When ordered Cs$_{1.5}$Rb$_{0.5}$S (P$\bar{4}$m2) is calculated with PET-OMAD-S (machine-learned potential), the C$_{44}$ is 0.97 GPa, the ν (Hill average) is 0.419, the longitudinal wave velocity of the polycrystalline aggregate is 2.331 km/s, the shear sound speed (polycrystalline) is 0.868 km/s and the elastic Debye temperature θ$_{D}$ is 84.69 K.